We ran r²SCAN+rVV10 on CaCdO2 (#227) and found that its cell volume per atom is 13.2 A^3/atom. We ran r2SCAN meta-GGA on HfN2Sc (#194) and found that its cell volume per atom is 11.4 A^3/atom. When LuMg2Rh2 (I4/mmm) is calculated with r2SCAN meta-GGA, the cell volume per atom is 17.5 A^3/atom. We ran r²SCAN+rVV10 on NaSc2SrZn6 (#160) and found that its cell volume per atom is 22.1 A^3/atom. We ran r²SCAN+U on Mn4O24P6Sr (#5) and found that its cell volume per atom is 12.6 A^3/atom. When C3Mo4 (#194) (no spin) is calculated with r2SCAN meta-GGA, the cell volume per atom is 11.2 A^3/atom. We ran r2SCAN meta-GGA on Al3La2O9Sr (#123) and found that its cell volume per atom is 10.9 A^3/atom. We ran r2SCAN meta-GGA on O13Ta4Zn3 (#2) and found that its cell volume per atom is 11.5 A^3/atom.